- reaction MeCpH* → (MeCp)* + H* on Ru(0001), MeCpH: 1-methylcyclopentadiene: rev-vdW-DF2 length of the breaking C-H bond in the transition state 1.51 Å, TS imaginary mode frequency with a frozen slab (absolute value) 935 1/cm, net atomic Bader charges summed over the adsorbate in the transition state -0.35 e, zero-point vibrational energy correction to the forward reaction barrier -0.13 eV